First-principles data

crystal  system  method  remark  result
hydroxyl-terminated α-Al2O3(0001), 15.3 bridging OH per nm²  reaction O-AlEt2* + H2O2 → O-AlEt(OEt)* + H2O (oxidant's insertion; following O-H* + AlEt3 → O-AlEt2* + C2H6; the grafted Al is bonded to one O and one OH of the surface), 1.37 nm² surface cell  transition-state theory on ωB97M-V//r2SCAN+rVV10  not checked against measurements  log10(rate/s⁻¹) per free site from the gas at 1 Torr, 100 °C 0.9; log10(rate/s⁻¹) per free site from the gas at 1 Torr, 200 °C 0.9; log10(rate/s⁻¹) per free site from the gas at 1 Torr, 300 °C 1.0; log10(rate/s⁻¹) per free site from the gas at 1 Torr, 400 °C 1.0; log10(k/s⁻¹) from the adsorbed state at 100 °C 2.3; log10(k/s⁻¹) from the adsorbed state at 200 °C 4.4
initially bare ZrN(100), after replacing 7.2 N per nm² by 3 F each  0.84 nm² cell  rev-vdW-DF2//r2SCAN+rVV10  a rebuilt layer, which a real surface needn't reach  work function 5.26 eV; work function shift with respect to the unmodified surface 2.54 eV
adsorbate-free Ge(001)-(2x1)  band of the antisymmetric deformation of GeH3 bonded to Ge (2 modes per cell) at the reacting site after the step GeH4(g) → GeH3* + H* (at the two atoms of one dimer (bare Ge and bare Ge)), cell area 2.6 nm²  r2SCAN+rVV10  not checked against measurements; the product may have lower forms  absolute IR intensity A per cell (E-field perpendicular to the surface) 2.2 km/mol
CH3OH* → CH3O* + H* step on the (0001) facet of Ru precovered with 1.3 hfac per nm²  1.59 nm² cell, hfac: hexafluoroacetylacetonate  harmonic transition-state theory on optB88-vdW//rev-vdW-DF2  the same calculation in rev-vdW-DF2 missed its lab check on clean surfaces' barriers; the barrier may be too high, as the path starts above the reactants' lowest state  log10 of the forward rate coefficient in s⁻¹ at 200 °C 3.4; log10 of the forward rate coefficient in s⁻¹ at 300 °C 5.3; log10 of the forward rate coefficient in s⁻¹ at 400 °C 6.6; log10 of the backward rate constant in site⁻¹ s⁻¹ at 300 °C and unit coverages 0.5